Simulation summary

At the GGA-PBEsol level, In2Ru2Mg3 (space group R-3m) shows an elastic constant C33 of 157.9 GPa, an elastic constant C44 of 42.99 GPa, a Poisson's ratio (Hill average) of 0.285, a longitudinal speed of sound in a polycrystal of 4.715 km/s, a transverse speed of sound in a polycrystal of 2.584 km/s and an elastic Debye temperature of 328.8 K.

According to r²SCAN, Ni2RuW2Si4 (space group P3m1) has an elastic constant C33 of 292.1 GPa, an elastic constant C44 of 77.27 GPa, a Poisson's ratio (Hill average) of 0.332, a longitudinal speed of sound in a polycrystal of 5.793 km/s, a transverse speed of sound in a polycrystal of 2.906 km/s and an elastic Debye temperature of 396.1 K.